GGA-PBEsol gives Ta3Nb3C2N [P3] a mean density of states in a window of roughly ±0.4 eV centred on EF of 0.364 states/eV per atom.

GGA-PBE gives the Fe2CuNi(110) surface [P4/mmm] (7.1-Å-thick slab) a work function φ of 4.5 eV.

GGA-PBE gives a nickel atom occupying a copper lattice site in CoCuAl3 [P3m1] (substituted fraction x = 1/6) (remark: doubtful: it includes the strain energy of another functional's geometry) a substitutional energy of -0.7 eV.

GGA-PBE gives a cobalt atom occupying a nickel lattice site in FeNiB2 [Amm2] (substituted fraction x = 1/6) an a of 3.001 Å, a unit-cell parameter b of 2.900 Å, a c-axis lattice parameter of 7.332 Å, a ⟨d⟩ from the doped site to its 7 NNs of 2.113 Å and a ΔV/V (per-atom volumes) of -0.471 %.

DFT-LDA predicts that an isolated sheet of TiTaS2Te2 [C2/m] (layer count 1) has a mean density of states in a window of roughly ±0.2 eV centred on EF of 0.608 states/eV per atom.

PBE+D3(BJ) gives a neutral sulfur-on-tungsten antisite defect (next to 6 Se) in ordered WS0.5Se1.5 [Pmn2_1] (supercell of 24 atoms) a mean radial displacement of the defect's first coordination shell (positive outward) of 0.150 Å and a largest displacement magnitude among host-lattice atoms of 0.552 Å.

GGA-PBEsol gives the Ta2TiC3(001) surface [Immm] (4.7-Å-thick slab) a mean density of states in a window of roughly ±0.2 eV centred on EF of 0.691 states/eV per atom.

PBE+D3(BJ) gives an isolated sheet of SnSSe [C2/m] (N = 3 layers) a VBM depth below vacuum of 6.1 eV.